Calculations on the reaction Ti* + 4 Hhfac(g) → Ti vacancy holding 4 H + Ti(hfac)4(g) at a top Ti atom (originally bonded to 5 O) on bare rutile TiO2(110) (1.15 nm² cell) with rev-vdW-DF2//r2SCAN+rVV10 (remark: r2SCAN+rVV10 missed its lab check on which materials etch; sensitive to the slab's thickness) yield an overall reaction energy per atom removed of -1.43 eV.
Calculations on ZnO (wurtzite), Mg content 50% of all cation sites, adjacent basal planes filled in turn by Mg (Zn24Mg24O48 periodic cell, no epitaxial constraint, relaxed lattice) with HSE06 (remark: this method missed its lab check) yield a theoretical band-gap energy (counting any defect levels) of 3.4 eV.
Calculations on the etch step *WCl3 + *Cl → WCl4(g) (the W is an adatom, and takes Cl from the terrace) on Cl-covered W(110) (5.3 Cl atoms per nm² on the terrace) (1.13 nm² surface cell) with transition-state theory on rev-vdW-DF2//r2SCAN+rVV10 (remark: not checked against measurements; the products lie above the transition state) yield a log10 of the first-order rate constant for the step from the initial state, in s⁻¹, at 25 °C of 1.9, a log10 of the first-order rate constant for the step from the initial state, in s⁻¹, at 250 °C of 6.4 and a log10 of the first-order rate constant for the step from the initial state, in s⁻¹, at 600 °C of 8.9.
Calculations on an O atom (bonded to 2 In, 1 Ga and 1 Zn at 2.02 to 2.34 Å) in amorphous In-Ga-Zn oxide (In:Ga:Zn = 2:1:1) (defect-free, quenched sample 6) with HSE06 on r2SCAN geometries (remark: such values missed their lab check; a learned potential made the glass) yield an electric quadrupole coupling constant C_Q of the O-17 nucleus of 2.59 MHz.
With PBEsol, we obtain for vacancy-mediated Ti diffusion on the Ru sublattice in hexagonal close-packed Ru (path: the lowest for long-range travel) (remark: a rival form or path lies close; this method missed its lab check) a migration volume ΔVm = ∂Em/∂P of 1.8 Å3, a rate of change of the diffusion barrier with equibiaxial tensile strain in the (001) plane of -81 meV/%, a smallest signed change in migration barrier per unit tensile strain over all orientations, uniaxial stress along [100] of -68 meV/% and a max. dE_m/dε over orientations (uniaxial stress ∥ [100], tensile ε > 0) of 27 meV/%.
Calculations on a free-standing (111) film of 5 cation layers cut from polar orthorhombic (Pca21) ZrO2 (polar axis c, with 1 NH3 taken up on each face per 46 Å² cell) with r2SCAN+rVV10 (remark: not checked against measurements) yield a total energy of the corresponding bulk phase relative to the bulk m-phase (P21/c) of 34.8 meV per cation.
Calculations on (cyclopentadienyl)tris(dimethylamido)hafnium adsorbed on a full inhibitor layer of hexanethiol (bound by HexSH → C6H13S* + ½ H2; 6.1 per nm²) on bare Cu(111) (1.48 nm² cell) with transition-state theory on optB88-vdW//r2SCAN+rVV10 (remark: not checked against measurements; with estimated vibrations) yield a log10 k_des (k_des in s⁻¹) for desorption of the intact molecule at 150 °C of 12.6.
With optB88-vdW//r2SCAN+rVV10, we obtain for the reaction O-H* + SiMe2(tBu)(NMe2) → O-SiMe2(tBu)* + HNMe2 (SiMe2(tBu)(NMe2) = (tert-butyl)(dimethylamino)dimethylsilane) on amorphous SiO2 with 4.1 OH/nm² (1.45 nm² supercell) (remark: not checked against measurements; one patch of a glass that a learned potential made; the slab has a lower form) a final-state energy with products adsorbed, relative to reactants at infinite separation of -1.71 eV, an energy of the separated products relative to the separated reactants of -1.21 eV and an E_des of the gaseous product of 0.49 eV.